{"compound": "orthorhombic Sn₃GeO₈", "space_group": "No. 71", "system": "Ga incorporated on the Sn sublattice (site 2 of 2), on 1 of 6 sublattice sites", "method": "r2SCAN+D3(BJ)", "remark": "doubtful: it includes the strain energy of another functional's geometry", "substitution energy [eV]": 1.97}
{"compound": "monoclinic TaSnS₃Se", "space_group": "No. 6", "system": "Sb incorporated on the Sn sublattice, on 1 of 4 sublattice sites", "method": "vdW-DF-C09", "remark": "doubtful: it includes the strain energy of another functional's geometry", "substitution energy [eV]": 0.36}
{"compound": "monoclinic Sn₂PbSi", "space_group": "No. 11", "system": "Sb incorporated on the Pb sublattice, on 1 of 8 sublattice sites", "method": "LDA", "remark": "doubtful: it includes the strain energy of another functional's geometry", "substitution energy [eV]": -0.04}
{"compound": "Si5C", "space_group": "P3m1", "system": "P substituting for C, 1 in 4", "method": "r²SCAN", "remark": "doubtful: it includes the strain energy of another functional's geometry", "substitution energy [eV]": -1.99}